DFT results

formula & symmetry & case & method & remark & result \\
\hline
In$_{3}$PAs$_{2}$ & P-3m1 & - & HSE06 & doubtful & density of states within about 0.2 eV of the Fermi level 0.416 states/eV per atom \\
BaSr$_{2}$Mn$_{2}$Si$_{4}$O$_{14}$ & C2 & neutral Si vacancy ($\mathrm{V_{Si}}$) (site 1 of 2), 46 atoms per supercell, pure elements as reference & r²SCAN & - & defect formation energy 9.77 eV \\
La$_{2}$NiN$_{2}$ & I4/mmm & neutral Ni vacancy ($\mathrm{V_{Ni}}$), 25 atoms/cell & PBEsol+DMFT & - & largest lasting moment of a d shell in the paramagnet 0.021 μB; largest instantaneous moment of a d shell 0.832 μB \\
ordered W$_{0.25}$Mo$_{0.75}$Se$_{2}$ & Cm & - & MACE-MPA-0 (machine-learned potential) & doubtful: it includes the strain energy of another functional's geometry & energy of formation -0.64 eV per atom \\
MoSi2-type Au$_{2}$Al & I4/mmm & (101) surface, 6.2-Å-thick slab & r²SCAN & - & surface energy 1.18 J/m² \\
BaRh$_{2}$In & - & film, in (10-10) orientation,, slab thickness of about 12 Å, surface indexed in the ordered cell & LDA & - & work function 2.79 eV \\
blue gold (AuIn$_{2}$) & - & (311) surface, 11.8-Å-thick slab & r2SCAN+SOC & - & work function 4.41 eV \\
BaCu$_{2}$Al & R-3m & - & HSE06 & - & density of states within about 0.2 eV of the Fermi level 0.442 states/eV per atom; mean Fermi velocity 6.601 10⁵ m/s \\